LiTl$_{2}$CoF$_{6}$ [Fm$\bar{3}$m] by r2SCAN -> formation energy from the elements -2.32 eV/atom
Pt$_{3}$Te$_{2}$ [C2/m] by r2SCAN+D4 -> net magnetization 0.00 μB/atom
Cd2TiSnO6 [P21/c] by HSEsol -> V/N 11.2 Å³ per atom
CuNi4O5 [C2/m] by r2SCAN+U -> volumetric mass density 6.82 g/cc, E$_{hull}$ (compound itself excluded from the hull) 39 meV per atom